Q: What does r2SCAN meta-GGA give for a neutral Se monovacancy (next to 1 Ga and 3 Rh) in a sheet of GaRhSe3 (20-atom cell) (remark: doubtful)?
A: The ionisation energy is 5.35 eV.

Q: What does DFT (PBEsol) give for Co8Cr (I4/mmm) (remark: doubtful)?
A: The net magnetization is 0.94 Bohr magnetons per atom.

Q: What does HSE06 hybrid DFT give for the (1 1 0) facet of CuFeHf2 (P4/mmm) (8.8 Å film) (remark: doubtful)?
A: The WF is 3.96 eV.

Experimentally, Ta2O5 (phase not stated) has a band gap of 4.0 eV (n-type).
Q: What does HSE06 hybrid DFT give for a Gd-on-Ta substitution in tantalum(V) oxide (Cmmm) (1 in 12)?
A: The calculated largest energy gap near the Fermi level is 2.725 eV, the calculated energy of the lowest unoccupied state relative to the highest occupied state is 0.839 eV, the total spin moment per cell is 5 Bohr magnetons and the maximum local spin moment is 6.774 Bohr magnetons.

Task: estimate the HSE06+D3(BJ) result for a neutral Bi-on-Te antisite (next to 3 Bi) in BiInTe3 (P-1) (30-atom cell).
Answer: calculated energy of the lowest unoccupied state relative to the highest occupied state 0.000 eV

Task: estimate the HSE12s result for the (1 0 0) facet of Cl5Cs2MoO (I4mm) (14.3 Å film).
Answer: maximum local spin moment 0.507 Bohr magnetons

Task: estimate the DFT-LDA result for Hf2Mg2Ti (I4/mmm) (remark: doubtful: it includes the strain energy of another functional's geometry).
Answer: formation enthalpy 0.04 eV atom⁻¹

Q: What does optPBE-vdW give for the (1 0 0) facet of Cd3Mg2Se2Te3 (I-4m2) (8.9 Å film) (remark: doubtful: it includes the strain energy of another functional's geometry)?
A: The surface energy γ is 0.39 J/m^2.

Task: estimate the HSE06 hybrid DFT result for Al3GeNbO14SiSr3 (P3).
Answer: strong-absorption onset (α = 10 μm⁻¹) 5.642 eV, 589 nm reflectivity 7.680 %, real part of the complex refractive index at 589 nm 1.767, optical extinction coefficient at a wavelength of 589 nm 0.000, real part of the complex refractive index at 193 nm 1.969 and optical extinction coefficient at a wavelength of 193 nm 0.406

Task: estimate the DFT (PBEsol) result for the (001) surface of ZrTiN2 (I41/amd) (8.8 Å film).
Answer: DOS within ~0.2 eV of E_F 0.506 states/eV per atom

Q: What does vdW-DF-cx give for a neutral Mn self-interstitial in Au5CuMn (P4/mmm) (28-atom cell)?
A: The DOS within ~0.4 eV of E_F is 0.366 states/eV per atom, the spin polarization ratio near the Fermi energy is -28.93 %, the total spin moment per cell is 21.8 Bohr magnetons and the maximum local spin moment is 4.173 Bohr magnetons.

Task: estimate the HSE06 hybrid DFT result for the (1 0 0) facet of CCl2Eu2N2 (C2/m) (4.7 Å film).
Answer: net magnetization 2.00 Bohr magnetons per atom

Task: estimate the r2SCAN meta-GGA result for the (1 1 0) facet of Ca4Se5Y (I4/m) (13.0 Å film).
Answer: mean nearest-neighbor separation 2.856 Å, slab thickness d between the centres of the outermost atoms 11.86 Å and minimum interatomic distance 2.767 Å

Task: estimate the DFT (PBEsol) result for a neutral Rb vacancy in RbScIn2Cl6 (R3) (40-atom cell).
Answer: mean outward relaxation of the nearest neighbours around the defect -0.027 Å and maximum displacement of a host atom from its unrelaxed position 0.676 Å

Task: estimate the DFT (PBEsol) result for a Zr-on-Gd substitution in gadolinium titanate pyrochlore (1 in 8).
Answer: total spin moment per cell 48 Bohr magnetons and maximum local spin moment 6.815 Bohr magnetons

Task: estimate the HSE06 hybrid DFT result for a neutral In monovacancy in GdInPd (P31m) (27-atom cell).
Answer: DOS within ~0.4 eV of E_F 0.489 states/eV per atom, spin polarization ratio near the Fermi energy -0.14 %, total spin moment per cell 66.78 Bohr magnetons and maximum local spin moment 7.207 Bohr magnetons